| Formula | Space group | Case | Functional | Result | lab value |
|---|---|---|---|---|---|
| Ga2AlAs2Sb | #119 | - | MACE-MPA-0 (machine-learned potential) | shear modulus (Hill average) 29.12 GPa; Young's modulus (Hill average) 74.95 GPa; elastic constant C11 102.1 GPa; elastic constant C12 21.19 GPa; elastic constant C13 48.31 GPa; elastic constant C33 90.26 GPa | - |
| antifluorite Rb2Se | Fm-3m | - | DFT-PBEsol | shear modulus (Hill average) 7.06 GPa; Young's modulus (Hill average) 18.40 GPa; elastic constant C11 26.92 GPa; elastic constant C12 9.96 GPa; elastic constant C44 6.24 GPa | - |
| Hf2Ge | #140 | - | PET-OMAD-S (machine-learned potential) | shear modulus (Hill average) 72.53 GPa; Young's modulus (Hill average) 181.5 GPa; elastic constant C11 203.4 GPa; elastic constant C12 73.34 GPa; elastic constant C13 82.43 GPa; elastic constant C33 213.1 GPa | - |
| WGeSi | #107 | - | PET-OMAD-S (machine-learned potential) | shear modulus (Hill average) 153.0 GPa; Young's modulus (Hill average) 365.6 GPa; elastic constant C11 363.6 GPa; elastic constant C12 118.8 GPa; elastic constant C13 96.57 GPa; elastic constant C33 451.6 GPa | - |
| Ge5C | #119 | - | PET-OMAD-S (machine-learned potential) | shear modulus (Hill average) 46.57 GPa; Young's modulus (Hill average) 118.6 GPa; elastic constant C11 155.5 GPa; elastic constant C12 45.06 GPa; elastic constant C13 61.65 GPa; elastic constant C33 136.5 GPa | - |
| Hf2CP | #160 | - | SevenNet-0 (machine-learned potential) | shear modulus (Hill average) 22.87 GPa; Young's modulus (Hill average) 64.61 GPa; elastic constant C11 155.9 GPa; elastic constant C12 94.19 GPa; elastic constant C13 96.95 GPa; elastic constant C33 239.9 GPa | - |
| Cs2RbI3 | #164 | - | PET-OMAD-S (machine-learned potential) | shear modulus (Hill average) 8.13 GPa; Young's modulus (Hill average) 20.17 GPa; highest zone-centre vibration of the computed cell 63.14 cm⁻¹; energy of mixing from CsI and RbI in the Pm-3m structure 3.263 meV/atom; Poisson's ratio (Hill average) 0.240; longitudinal speed of sound in a polycrystal 2.278 km/s | - |
| tetragonal strontium molybdate(VI) | - | - | DFT-PBEsol | shear modulus (Hill average) 33.64 GPa; Young's modulus (Hill average) 87.31 GPa; elastic constant C11 120.2 GPa; elastic constant C12 61.89 GPa; elastic constant C13 46.10 GPa; elastic constant C33 104.3 GPa | shear modulus 36.37 GPa (298 K, Hill average from single-crystal elastic constants, ultrasonic pulse), Young's modulus 87 GPa, C11 119 GPa (tetragonal, single crystal, 298 K), C12 59.9 GPa (tetragonal), C13 44.4 GPa (tetragonal), C33 104.2 GPa (tetragonal) |
| WVC2 | #187 | - | SevenNet-0 (machine-learned potential) | shear modulus (Hill average) 117.2 GPa; Young's modulus (Hill average) 312.3 GPa; elastic constant C11 414.6 GPa; elastic constant C12 240.8 GPa; elastic constant C13 199.0 GPa; elastic constant C33 746.0 GPa | - |
| antiperovskite Lu3InN | - | - | PET-OMAD-S (machine-learned potential) | shear modulus (Hill average) 64.65 GPa; Young's modulus (Hill average) 158.6 GPa; elastic constant C11 187.5 GPa; elastic constant C12 51.08 GPa; elastic constant C44 62.36 GPa; Poisson's ratio (Hill average) 0.226 | - |
| AgMo3 | P4/mmm | - | PET-OMAD-S (machine-learned potential) | shear modulus (Hill average) 56.31 GPa; Young's modulus (Hill average) 154.4 GPa; elastic constant C11 257.1 GPa; elastic constant C12 181.7 GPa; elastic constant C13 180.9 GPa; elastic constant C33 208.0 GPa | - |
| carborundum | #65 | +4.5% shear deformation between [010] and [100] | PBE+D3(BJ) | shear modulus (Hill average) 56.53 GPa; Young's modulus (Hill average) 145.9 GPa; energy relative to the unstrained cell 1.174 meV/atom; shear stress 0.619 GPa; Poisson's ratio (Hill average) 0.291 | unstrained SiC (phase not stated): shear modulus 192 GPa, Young's modulus 450 GPa (approximate), Poisson's ratio 0.16 (ceramic, hot pressed) |